PBEsol predicts that ordered Si₀.₅Ge₀.₅ (No. 12) ((100)-plane biaxial strain: -0.75%) has an electron effective mass of 0.27 m_0.
PBE predicts that TiBi₂S₆ (titanium bismuth sulfide) (No. 43) (remark: doubtful) has an electron effective mass of 0.80 m_0.
WC gives ordered Ga₀.₅In₁.₅O₃ (No. 146) (fixed ScIn₃O₆ cell) an electron effective mass of 0.11 m_0.
PBEsol predicts that ordered Mg₀.₂Zn₀.₈O (No. 119) has an electron effective mass of 0.18 m_0.